Simulation summary

CsBaSbF6 (P3) | HSE | computed band gap 6.3 eV
Tl3Sc3HfS8 (No. 166) | HSE | computed band gap 1.5 eV
Ca2AuZn2P3 (No. 194) | r²SCAN | computed band gap 0.0 eV
In3Al13S21 (No. 8) | HSE | computed band gap 3.8 eV
CuHfTiS4 (Imma) | HSE | computed band gap 0.5 eV
RbAmW2O8 (No. 15) | HSE | computed band gap 3.5 eV
Zn2Mn(PO4)2 (No. 14) | r2SCAN+U | computed band gap 3.3 eV
Ni3Mn3S8 (R-3m) | HSE | computed band gap 0.0 eV